Calculated properties

* Zn₂₃Zr₆ (Fm3̄m): r2SCAN optical reflectivity R at 450 nm 54 %, optical reflectivity R at 550 nm 57 %, optical reflectivity R at 633 nm 55 %, optical reflectivity R at 650 nm 55 %
* Hf3CoN (Cmcm): r2SCAN elastic stiffness C44 82.7 GPa, elastic stiffness C55 126 GPa, elastic stiffness C66 120 GPa
* AlPt₅Ge (P4/mmm): r2SCAN Pt 5d projected DOS at the Fermi level (states/eV per Pt atom) 0.46, Al 3p projected DOS at the Fermi level (states/eV per Al atom) 0.093, Ge 4s projected DOS at the Fermi level (states/eV per Ge atom) 0.017, Ge 4p projected DOS at the Fermi level (states/eV per Ge atom) 0.20
* Cu₄RhSc (F4̄3m): r2SCAN real permittivity ε′ at 633 nm 3.9, optical dielectric constant (imaginary part, 633 nm) 19
* Sn₅Zn₂La₅ (C2/m): r2SCAN incompressibility 55 GPa
* IrSrN (P4₂/mmc): r2SCAN optical reflectivity R at 450 nm 42 %, optical reflectivity R at 550 nm 34 %, optical reflectivity R at 633 nm 58 %, optical reflectivity R at 650 nm 59 %
* Np₂LaLi₃S₆ (C2/m): r2SCAN electron band mass 0.58 m_e
* Zn₂Au₄Ni (I4/mmm): r2SCAN (remark: metallic, and in good metals electrons carry most of the heat) B/G ratio 3.06, v_l 3.75 km s⁻¹, shear sound velocity 1.79 km s⁻¹, mean acoustic wave velocity 2.01 km s⁻¹, θ_Debye 236 K, κ_L,min 0.63 W/(m·K)
* Mn₅Co₃O₁₆ (Cm): HSE06 calculated band gap 2.49 eV
* PbGe4O9 (C2): r2SCAN incompressibility 119 GPa
* palladium(II) fluoride (P2₁/c): r²SCAN+rVV10 shifted to the HSE06 gap n(0) 2.03, optical dielectric constant 4.11, n at 589 nm 2.17, long-wavelength birefringence 0.312, 589 nm birefringence 0.355, Abbe no. 7.3
* Zn₉Ir₂Ca₃ (Immm): r2SCAN density of states at the Fermi level 0.43 per eV per atom
* Y3PtTe (P21/m): r²SCAN+rVV10 average Bader charge of Y 1.37 e, average Bader charge of Pt -2.54 e, average Bader charge of Te -1.57 e
* Al₂Zn₁₅La₂ (R3̄m): r2SCAN incompressibility 88 GPa
* ordered GaAs₀.₇₅P₀.₂₅ (P4̄3m): r2SCAN rigidity modulus 50.1 GPa, modulus of elasticity 123 GPa, transverse contraction ratio 0.23, mass density 5.03 g/cm³, hydrostatic bulk modulus 76.1 GPa, universal anisotropy index A^U 0.42
* Au₄Ti (I4/m): r2SCAN Au–Au nearest-neighbor distance 2.81 angstrom, minimum titanium–gold bond distance d_min 2.85 angstrom
* HgNpO2(TeO3)2 (C2/m): r²SCAN+rVV10 average volume per atom 15.5 Å3/atom
* Y3Mg3PtCuGa (P-6): r2SCAN average volume per atom 21.8 Å3/atom
* C6H18Cl2CoN18O4 (P1): r²SCAN+rVV10 VB1–VB2 splitting in the spin channel of the VBM 0.89 eV, absolute VBM↑–VBM↓ separation 0.62 eV
* C₆H₄BO₂Br (C2/c): r²SCAN+rVV10 elastic stiffness C46 0.3 GPa
* Sc₄SbS₃ (P6₃/mmc): r2SCAN EFG V_zz (Sb) -3.75 ×10²¹ V/m², quadrupole asymmetry parameter for antimony 0.00, magnitude of e²qQ/h at the Sb site 49.2 MHz, highest NQR transition frequency for Sb 14.8 MHz
* Sc2Ni4GaGe3 (P-4m2): r2SCAN density of states at the Fermi level 0.55 per eV per atom
* CsCrV2O7 (P2/c): r²SCAN+U valence band edge splitting ΔE_v between spin channels 1.08 eV, opposite-spin CBM relative to the overall CBM 0.00 eV
* pyrite-type magnesium ditelluride: r²SCAN+rVV10 ΔE_f -0.72 eV/atom